Simulation summary

amorphous SiO2 with 4.1 OH per nm², reaction O-H* + HfCl4 → O-HfCl3* + HCl at a full inhibitor layer of bis(dimethylamino)dimethylsilane (bound by SiMe2(NMe2)2 + H* → SiC4H12N* + C2H7N; 2.1 per nm²), 1.45 nm² cell, gas at 10 Pa by transition-state theory on HSE06-D3(BJ)//r2SCAN+rVV10 (remark: not checked against measurements; one patch of a glass that a learned potential made; the slab has a lower form; with estimated vibrations) → Arrhenius activation energy for desorption of the gaseous product at 250 °C 0.31 eV, log10 of the rate coefficient for desorption of the gaseous product in s⁻¹ at 250 °C 12.6